Calculations on a neutral V_{Ga} center (site 5 of 6) in orthorhombic Ga6PAs3Sb2 (Pmm2) (24-atom cell, from the pure elements) with PBE+D3 (remark: doubtful: it includes the strain energy of another functional's geometry) yield a defect formation energy of 2.38 eV.
Calculations on a neutral O vacancy in GeSiN2O (P21) (30-atom cell, from the pure elements) with LDA (remark: doubtful: it includes the strain energy of another functional's geometry) yield a defect formation energy of 4.70 eV.
Calculations on a neutral V_{Cd} center (site 3 of 3) in rhombohedral ordered Cd0.6Hg0.4S (R3m) (30-atom cell, from the pure elements) with r2SCAN+D4 (remark: doubtful: it includes the strain energy of another functional's geometry) yield a defect formation energy of 4.31 eV.
With rev-vdW-DF2, we obtain for a neutral V_{Sc} center in hexagonal Cu2ScN2I (P-6m2) (24-atom cell, from the pure elements) (remark: doubtful: a reported test of magnetic order or of stability may not show what is said of it) a defect formation energy of 4.11 eV.